compound	symmetry	system	theory	remark	result
zinc selenide	F-43m, cubic	1/2[1-10](111) slip, shuffle set, normal strain of +3% (positive = tensile), energies as enthalpies at that constant normal stress	HSE06 on r²SCAN geometries	not checked against measurements	unstable stacking fault energy γ_usf with relaxation only normal to the slip plane 819 mJ/m²
RuAl	Pm-3m	slip by [001] on (110), under 3% compressive strain along the plane's normal, counting the work against that constant stress	r²SCAN	not checked against measurements; this method probably overstates the magnetism	unstable stacking fault energy γ_usf with relaxation only normal to the slip plane 1515 mJ/m²; fraction of the full slip at which the generalized stacking fault energy peaks, relaxed only along the normal 0.5; τ_max (relaxed only along the normal) 20.84 GPa
beryllium telluride	F-43m, cubic	1/2[1-10](111) slip, shuffle-type slip plane	PBEsol on r²SCAN geometries	not checked against measurements	unstable stacking fault energy γ_usf with relaxation only normal to the slip plane 1123 mJ/m²
intermetallic AuSn	P63/mmc, hexagonal	1/3[2-1-10](01-11) slip, d = 1.30 Å between the atomic planes on either side of the cut	r²SCAN	not checked against measurements	unstable stacking fault energy γ_usf with relaxation only normal to the slip plane 681 mJ/m²; fraction of the full slip at which the generalized stacking fault energy peaks, relaxed only along the normal 0.5; τ_max (relaxed only along the normal) 5.45 GPa
NiSi2	Fm-3m	slip by 1/2[1-10] on (111), between atomic planes 1.55 Å apart, under 3% compressive strain along the plane's normal, counting the work against that constant stress	LDA on r²SCAN geometries	not checked against measurements	unstable stacking fault energy γ_usf with relaxation only normal to the slip plane 1513 mJ/m²
titanium diboride	P6/mmm, hexagonal	1/3[2-1-10](01-11) slip, d = 1.35 Å between the atomic planes on either side of the cut	LDA on r²SCAN geometries	not checked against measurements	unstable stacking fault energy γ_usf with relaxation only normal to the slip plane 5151 mJ/m²
molybdenum monocarbide	P-6m2, hexagonal	slip along [0001] on the (01-10) plane	LDA on r²SCAN geometries	not checked against measurements	unstable stacking fault energy γ_usf with relaxation only normal to the slip plane 2557 mJ/m²
RuSi	Pm-3m	slip by [001] on (110)	RPBE on r²SCAN geometries	not checked against measurements	unstable stacking fault energy γ_usf with relaxation only normal to the slip plane 1154 mJ/m²
rhenium	P63/mmc, hexagonal	1/3[-12-10](10-10) slip, 2% biaxial compressive strain in the plane	PBEsol on r²SCAN geometries	not checked against measurements	unstable stacking fault energy γ_usf with relaxation only normal to the slip plane 789 mJ/m²
ZnS	F-43m	slip by 1/6[11-2] on (111), in the glide set	LDA on r²SCAN geometries	not checked against measurements	unstable stacking fault energy γ_usf with relaxation only normal to the slip plane 885 mJ/m²; γ-surface energy at the full slip vector, atoms relaxed only perpendicular to the slip plane 16.2 mJ/m²
silicon carbide	F-43m, cubic	1/2[1-10](111) slip, on the shuffle plane, hole density nh = 10×10²⁰ /cm³ (free carriers)	LDA on r²SCAN geometries	not checked against measurements	γus (normal and lateral relaxation) 3377 mJ/m²
Pt	Fm-3m	slip by 1/2[1-10] on (111)	r²SCAN	not checked against measurements	unstable stacking fault energy γ_usf with relaxation only normal to the slip plane 440 mJ/m²; fraction of the full slip at which the generalized stacking fault energy peaks, relaxed only along the normal 0.5; τ_max (relaxed only along the normal) 5.88 GPa
tungsten disilicide	I4/mmm, tetragonal	slip along [100] on the (013) plane, d = 2.00 Å between the atomic planes on either side of the cut	r²SCAN	not checked against measurements	unstable stacking fault energy γ_usf with relaxation only normal to the slip plane 3319 mJ/m²; fraction of the full slip at which the generalized stacking fault energy peaks, relaxed only along the normal 0.5; τ_max (relaxed only along the normal) 31.62 GPa
hafnium diboride	P6/mmm, hexagonal	1/3[2-1-10](01-11) slip, d = 1.43 Å between the atomic planes on either side of the cut	PBEsol on r²SCAN geometries	not checked against measurements	unstable stacking fault energy γ_usf with relaxation only normal to the slip plane 4377 mJ/m²
molybdenum disilicide	I4/mmm, tetragonal	1/2[1-11](110) slip, interplanar spacing at the slip plane 2.33 Å, 3% tensile strain normal to the slip plane, work against the constant normal stress included	RPBE on r²SCAN geometries	not checked against measurements	unstable stacking fault energy γ_usf with relaxation only normal to the slip plane 1842 mJ/m²
GaAs	F-43m	slip by 1/6[11-2] on (111), in the glide set, under 2% tensile biaxial strain in the plane	LDA on r²SCAN geometries	not checked against measurements	unstable stacking fault energy γ_usf with relaxation only normal to the slip plane 1250 mJ/m²; γ-surface energy at the full slip vector, atoms relaxed only perpendicular to the slip plane 64.0 mJ/m²